Computed values

Ta–O bond cleavage in TaO(OH)2-OTaO(OH)2 (a cluster model of Ta2O5) by HF2⁻ in aqueous solution, 1 M etchant, 4 more waters treated explicitly, bond from the metal to the incoming group forms first / r2SCAN-D4/SMD//B3LYP-D4 (remark: this method missed its lab check; the metal has fewer neighbors than in many solids, so may react far more easily than its film; the metal may hold too few waters; ωB97M-V's barriers on metals are below measured ones; forms with a further bridge, which can be much lower, were left out) / ΔG‡ at 25 °C (maximum rise in G from the reactants or any prior minimum): 53.5 kJ mol⁻¹ / log10 of the reaction rate per bond in 1/s from the Eyring equation at 25 °C with 1 M etchant: 3.4